First-principles data

r²SCAN+rVV10 run on C15H9BrN2O (P-1) finished: size of the Br NMR quadrupolar coupling C_Q = 543 MHz, frequency of the uppermost Br NQR line = 272 MHz
r²SCAN+rVV10 run on Na2UPu2Se6 (#12) finished: formation energy per atom = -1.7 eV/atom
r²SCAN+rVV10 run on C16H19IO3S (#2) finished: hole eff. mass (b direction) = 0.99 m_e
DFT (r2SCAN) run on MnU2O2Se3 (#139) finished: minimum U–O interatomic distance = 2.34 angstrom, minimum Mn–Se interatomic distance = 2.53 angstrom